formula & method & remark & result \\
\hline
junction between InAs$_{0.1875}$P$_{0.4375}$Sb$_{0.375}$ and AlAs$_{0.1875}$P$_{0.0625}$Sb$_{0.75}$, coherently strained to (001)-oriented GaSb & HSE06+SOC & - & electron barrier from the first layer into the second 0.818 eV; hole barrier from the first layer into the second 0.139 eV; computed first layer's gap 0.389 eV; computed second layer's gap 1.345 eV \\
junction between In$_{0.9375}$Al$_{0.0625}$As$_{0.8125}$Sb$_{0.1875}$ and In$_{0.125}$Al$_{0.5625}$Ga$_{0.3125}$Sb, coherently strained to (001)-oriented GaSb & HSE06+SOC & - & electron barrier from the first layer into the second 1.235 eV; hole barrier from the first layer into the second -0.281 eV; computed first layer's gap 0.241 eV; computed second layer's gap 1.195 eV \\
junction between In$_{0.6875}$Ga$_{0.3125}$As$_{0.5}$Sb$_{0.5}$ and In$_{x}$Al$_{1-x}$Sb (x = 0.1875), coherently strained to (001)-oriented In$_{0.1875}$Al$_{0.8125}$Sb & HSE06+SOC & - & electron barrier from the first layer into the second 1.239 eV; hole barrier from the first layer into the second 0.142 eV; computed first layer's gap 0.101 eV; computed second layer's gap 1.482 eV \\
junction between PbZr$_{x}$Ti$_{1-x}$O$_{3}$ (x = 0.25) and NaTaO$_{3}$, coherently strained to (001)-oriented PbZr$_{0.25}$Ti$_{0.75}$O$_{3}$ & a dielectric-dependent hybrid+SOC & this method failed a lab check: barrier for electrons & electron barrier from the first layer into the second 0.502 eV \\
junction between In$_{x}$Al$_{1-x}$P (x = 0.8125) and In$_{0.1875}$Al$_{0.6875}$Ga$_{0.125}$As, coherently strained to (001)-oriented InP & HSE06+SOC & - & electron barrier from the first layer into the second 0.259 eV; hole barrier from the first layer into the second -0.232 eV; computed first layer's gap 1.676 eV; computed second layer's gap 1.703 eV \\
junction between BiSc$_{x}$Lu$_{1-x}$O$_{3}$ (x = 0.25) and SrHf$_{x}$Sn$_{1-x}$O$_{3}$ (x = 0.25), coherently strained to (001)-oriented SrHf$_{0.25}$Sn$_{0.75}$O$_{3}$ & a dielectric-dependent hybrid+SOC & this method failed a lab check: barrier for electrons & electron barrier from the first layer into the second 0.273 eV \\
junction between AlN and Al$_{x}$Ga$_{1-x}$N (x = 0.125), coherently strained to (0001)-oriented Al$_{0.0625}$Ga$_{0.9375}$N & HSE06+SOC & - & electron barrier from the first layer into the second -1.218 eV; computed first layer's gap 5.115 eV; computed second layer's gap 3.478 eV \\
junction between InP and In$_{0.9375}$Al$_{0.0625}$As$_{0.375}$P$_{0.625}$, coherently strained to (001)-oriented InP & HSE06+SOC & - & electron barrier from the first layer into the second -0.093 eV; hole barrier from the first layer into the second -0.205 eV; computed first layer's gap 1.384 eV; computed second layer's gap 1.086 eV \\
GaAs/Al0.625Ga0.375As on AlAs0.8125Sb0.1875(001) & HSE06+SOC & - & electron barrier from the first layer into the second 0.403 eV; hole barrier from the first layer into the second 0.374 eV; computed first layer's gap 1.030 eV; computed second layer's gap 1.806 eV \\
GaAs0.875P0.125/In0.5Ga0.5P on In0.125Al0.875As(001) & HSE06+SOC & - & electron barrier from the first layer into the second 0.156 eV; hole barrier from the first layer into the second 0.431 eV; computed first layer's gap 1.220 eV; computed second layer's gap 1.807 eV \\
junction between In$_{x}$Al$_{1-x}$P (x = 0.375) and In$_{x}$Ga$_{1-x}$As (x = 0.0625), coherently strained to (001)-oriented GaAs$_{0.375}$P$_{0.625}$ & HSE06+SOC & - & electron barrier from the first layer into the second 0.115 eV; hole barrier from the first layer into the second -0.911 eV; computed first layer's gap 2.083 eV; computed second layer's gap 1.286 eV \\
GaAs/In0.75Ga0.25P on GaAs(001) & HSE06+SOC & - & electron barrier from the first layer into the second -0.055 eV; hole barrier from the first layer into the second 0.366 eV; computed first layer's gap 1.304 eV; computed second layer's gap 1.615 eV \\
junction between InSb and InAs$_{0.125}$P$_{0.0625}$Sb$_{0.8125}$, coherently strained to (001)-oriented InSb & HSE06+SOC & a layer has next to no gap & electron barrier from the first layer into the second -0.203 eV; hole barrier from the first layer into the second 0.021 eV; computed first layer's gap 0.077 eV; computed second layer's gap -0.104 eV \\
CaZr0.75Hf0.25O3/Ba0.5Sr0.5Sn0.5Ti0.5O3 on SrTiO3(001) & a dielectric-dependent hybrid+SOC & this method failed a lab check: barrier for electrons & electron barrier from the first layer into the second -0.997 eV \\
junction between In$_{0.0625}$Ga$_{0.9375}$As$_{0.75}$Sb$_{0.25}$ and GaAs, coherently strained to (001)-oriented GaAs & HSE06+SOC & - & electron barrier from the first layer into the second 0.027 eV; hole barrier from the first layer into the second 0.415 eV; computed first layer's gap 0.862 eV; computed second layer's gap 1.304 eV \\
junction between GaAs$_{1-x}$Sb$_{x}$ (x = 0.0625) and Cd$_{x}$Mg$_{1-x}$S (x = 0.3125), coherently strained to (110)-oriented Ge & HSE06+SOC & this method failed a lab check: barrier for electrons & electron barrier from the first layer into the second 0.143 eV \\
junction between Ge and Si$_{1-x}$Sn$_{x}$ (x = 0.0625), coherently strained to (001)-oriented Si$_{0.40625}$Ge$_{0.59375}$ & HSE06+SOC & - & electron barrier from the first layer into the second -0.560 eV; hole barrier from the first layer into the second 0.674 eV; computed first layer's gap 0.691 eV; computed second layer's gap 0.804 eV \\
junction between β-AlGaO$_{3}$ and β-AlIn$_{x}$Ga$_{1-x}$O$_{3}$ (x = 0.25), coherently strained to (001)-oriented β-AlGaO$_{3}$ & a dielectric-dependent hybrid+SOC & - & electron barrier from the first layer into the second -0.490 eV; computed first layer's gap 6.349 eV; computed second layer's gap 5.842 eV \\
LaAlO3/NaTaO3 on NaTaO3(001) & a dielectric-dependent hybrid+SOC & this method failed a lab check: barrier for electrons & electron barrier from the first layer into the second -1.320 eV \\
In0.0625Al0.9375As0.6875Sb0.3125/In0.1875Al0.8125As0.8125Sb0.1875 on InP(001) & HSE06+SOC & - & electron barrier from the first layer into the second 0.037 eV; hole barrier from the first layer into the second 0.103 eV; computed first layer's gap 1.551 eV; computed second layer's gap 1.690 eV \\
junction between β-AlGaO$_{3}$ and β-Ga$_{2}$O$_{3}$, coherently strained to (010)-oriented β-Al$_{0.25}$Ga$_{1.75}$O$_{3}$ & a dielectric-dependent hybrid+SOC & - & electron barrier from the first layer into the second -1.079 eV; computed first layer's gap 6.194 eV; computed second layer's gap 5.107 eV \\
junction between Al$_{x}$Ga$_{1-x}$Sb (x = 0.8125) and In$_{0.6875}$Ga$_{0.3125}$As$_{0.5625}$Sb$_{0.4375}$, coherently strained to (110)-oriented GaSb & HSE06+SOC & - & electron barrier from the first layer into the second -1.103 eV; hole barrier from the first layer into the second -0.072 eV; computed first layer's gap 1.359 eV; computed second layer's gap 0.184 eV \\
junction between In$_{x}$Ga$_{1-x}$As (x = 0.6875) and InAs, coherently strained to (001)-oriented GaP$_{0.0625}$Sb$_{0.9375}$ & HSE06+SOC & - & electron barrier from the first layer into the second -0.017 eV; hole barrier from the first layer into the second 0.074 eV; computed first layer's gap 0.244 eV; computed second layer's gap 0.302 eV \\
junction between β-(Al$_{x}$Ga$_{1-x}$)$_{2}$O$_{3}$ (x = 0.25) and β-(Al$_{x}$Ga$_{1-x}$)$_{2}$O$_{3}$ (x = 0.75), coherently strained to ($\bar{2}$01)-oriented β-Al$_{1.5}$Ga$_{0.5}$O$_{3}$ & a dielectric-dependent hybrid+SOC & - & electron barrier from the first layer into the second 0.958 eV; computed first layer's gap 5.748 eV; computed second layer's gap 7.043 eV \\
junction between ZnSe and In$_{x}$Ga$_{1-x}$P (x = 0.25), coherently strained to (110)-oriented Ge & HSE06+SOC & this method failed a lab check: barrier for electrons & electron barrier from the first layer into the second 0.110 eV \\
junction between Al$_{x}$Ga$_{1-x}$As (x = 0.625) and In$_{x}$Ga$_{1-x}$P (x = 0.625), coherently strained to (001)-oriented GaAs & HSE06+SOC & - & electron barrier from the first layer into the second -0.307 eV; hole barrier from the first layer into the second 0.097 eV; computed first layer's gap 1.955 eV; computed second layer's gap 1.745 eV \\
junction between MgSe and Zn$_{0.125}$Mg$_{0.875}$S$_{0.1875}$Se$_{0.8125}$, coherently strained to (001)-oriented InP & HSE06+SOC & - & electron barrier from the first layer into the second -0.106 eV; hole barrier from the first layer into the second -0.057 eV; computed first layer's gap 3.524 eV; computed second layer's gap 3.361 eV \\
junction between Si$_{1-x}$Ge$_{x}$ (x = 0.1875) and Ge, coherently strained to (001)-oriented Si$_{0.5}$Ge$_{0.5}$ & HSE06+SOC & - & electron barrier from the first layer into the second 0.530 eV; hole barrier from the first layer into the second -0.698 eV; computed first layer's gap 0.849 eV; computed second layer's gap 0.681 eV \\
junction between AgTaO$_{3}$ and La$_{0.5}$Y$_{0.5}$Al$_{0.5}$Sc$_{0.5}$O$_{3}$, coherently strained to (001)-oriented AgTaO$_{3}$ & a dielectric-dependent hybrid+SOC & this method failed a lab check: barrier for electrons & electron barrier from the first layer into the second 2.612 eV \\
junction between In$_{x}$Al$_{1-x}$Sb (x = 0.1875) and InAs, coherently strained to (001)-oriented In$_{0.1875}$Al$_{0.8125}$Sb & HSE06+SOC & - & electron barrier from the first layer into the second -1.542 eV; hole barrier from the first layer into the second 0.121 eV; computed first layer's gap 1.482 eV; computed second layer's gap 0.061 eV \\
junction between GaAs and In$_{0.1875}$Ga$_{0.8125}$As$_{0.0625}$P$_{0.9375}$, coherently strained to (001)-oriented GaAs & HSE06+SOC & - & electron barrier from the first layer into the second 0.221 eV; hole barrier from the first layer into the second 0.315 eV; computed first layer's gap 1.304 eV; computed second layer's gap 1.841 eV \\
InAs0.375P0.625/In0.9375Al0.0625P on InP(001) & HSE06+SOC & - & electron barrier from the first layer into the second 0.255 eV; hole barrier from the first layer into the second 0.273 eV; computed first layer's gap 0.956 eV; computed second layer's gap 1.483 eV \\